According to LDA, triclinic ordered ZnTe₀.₅S₀.₅ (P1) (remark: doubtful: it includes the strain energy of another functional's geometry) has an energy of mixing from ZnTe and ZnS in the R-3m structure of 18.18 meV/atom.